{"formula": "ZnCu15", "sg": "P4/mmm", "xc": "r²SCAN", "unscreened plasma energy of free electrons [eV]": 8.54, "least unscreened plasma energy over polarisations [eV]": 8.44, "lowest plasmon [eV]": 10.44, "plasmonic quality −ε1/ε2 at 633 nm": 1.6, "sunlight absorbed by an opaque piece [%]": 18, "daylight through a 10 nm film [%]": 41}